{"compound": "CsAlS2", "space_group": "R-3m", "method": "MACE-MPA-0 (machine-learned potential)", "formation energy [eV per atom]": -1.04}
{"compound": "ZrGe2S3Se3", "space_group": "Cm", "method": "rev-vdW-DF2", "volume [Å³ per atom]": 22.6}
{"compound": "Hf4AlC3", "space_group": "P63/mmc", "system": "-0.5% biaxial strain in the (11-20) plane", "method": "r2SCAN", "lattice constant a [Å]": 3.271, "lattice constant c [Å]": 24.77, "density [g/cm³]": 11.20, "mean distance to the nearest neighbour [Å]": 2.338, "shortest distance from C to its first shell of neighbours [Å]": 2.216, "longest distance from C to its first shell of neighbours [Å]": 2.374}
{"compound": "Zr4Co3NiSi4", "space_group": "I-42m", "system": "(001) biaxial strain, ε = +0.5%", "method": "PBEsol", "density of states within about 0.4 eV of the Fermi level [states/eV per atom]": 1.155, "energy relative to the unstrained cell [meV/atom]": 0.597, "mean in-plane stress, positive in tension [GPa]": 1.360}
{"compound": "SnGeS2Se2", "space_group": "Cm", "system": "+2% biaxial strain in the (100) plane, other dimensions held", "method": "HSE06+D3", "remark": "doubtful", "hole mass (harmonic mean over directions) [m_e]": 0.564}
{"compound": "Ge7S5Se2", "space_group": "R-3m", "system": "at p = 4 GPa", "method": "r2SCAN", "volume [Å³ per atom]": 19.2}
{"compound": "FeMnSe3", "space_group": "P2_1/m", "method": "PBEsol", "formation energy [eV per atom]": -0.36}
{"compound": "Mo2VSe2Te4", "space_group": "P3m1", "system": "(0001) biaxial strain, ε = -1%", "method": "rev-vdW-DF2", "largest spin moment on one atom [μB]": 0.822, "energy relative to the unstrained cell [meV/atom]": 2.415, "mean in-plane stress, positive in tension [GPa]": -1.529}
{"compound": "SnPb9Si2", "space_group": "P-4m2", "method": "PET-OMAD-S (machine-learned potential)", "elastic constant C44 [GPa]": 17.01, "Poisson's ratio (Hill average)": 0.341, "longitudinal speed of sound in a polycrystal [km/s]": 2.559, "transverse speed of sound in a polycrystal [km/s]": 1.258, "elastic Debye temperature [K]": 126.6}
{"compound": "W2CrTe4Se2", "space_group": "P3m1", "method": "N12-SX", "calculated band gap [eV]": 0.00}
{"compound": "AcCd2BiO6", "space_group": "R3", "system": "-3.6% biaxial strain in the (0001) plane, other dimensions held", "method": "HSE06", "calculated smallest direct gap [eV]": 2.629, "hole mass (harmonic mean over directions) [m_e]": 2.496, "energy relative to the unstrained cell [meV/atom]": 44.53, "mean in-plane stress, positive in tension [GPa]": -13.70}
{"compound": "Ag2CrO2", "space_group": "P-3m1", "system": "spins 120° spiral", "method": "LDA", "density of states within about 0.4 eV of the Fermi level [states/eV per atom]": 0.503, "largest spin moment on one atom [μB]": 2.026}
{"compound": "Fe7Al2", "space_group": "P-3m1", "method": "BEEF-vdW", "calculated band gap [eV]": 0.00}
{"compound": "copper zinc tin sulphide", "space_group": "Fmm2", "method": "GW (G₀W₀@HSE06)", "calculated band gap [eV]": 1.02}
{"compound": "VAgZn6", "space_group": "P4/mmm", "method": "PET-MAD-S 1.6 (machine-learned potential)", "remark": "doubtful: it relaxed to a cell whose proportions differ from the given one's by over 8%", "elastic constant C44 [GPa]": 45.94, "Poisson's ratio (Hill average)": 0.349, "longitudinal speed of sound in a polycrystal [km/s]": 4.263, "transverse speed of sound in a polycrystal [km/s]": 2.052, "elastic Debye temperature [K]": 283.3}
{"compound": "SrYMg4Ir2", "space_group": "Amm2", "method": "r2SCAN", "calculated band gap [eV]": 0.00}